Calculated properties

We ran r²SCAN on the Sm-Cu-Ag compound SmCu4Ag (space group F-43m, No. 216) and found that its electrons per atom (filled shells, Sm 5d) is 2.7, its band centre from the Fermi level (filled shells, Sm 5d) is -2.64 eV, its electrons per atom (filled shells, Cu 3d) is 9.7, its band centre from the Fermi level (filled shells, Cu 3d) is -3.04 eV, its electrons per atom (filled shells, Ag 4d) is 9.8 and its band centre from the Fermi level (filled shells, Ag 4d) is -5.04 eV.